ordered ZnS0.5Se0.5 (11-20) surface (space group R3m, No. 160), 3.9 Å film / HSE06@PBE / calculated smallest direct gap: 3.698 eV
magnesium zinc oxide (MgZn5O6) (space group P-3m1, No. 164) / DFT (PBE) (remark: doubtful) / mean electronic relative permittivity: 5.014 / long-wavelength refractive index (mean over directions): 2.239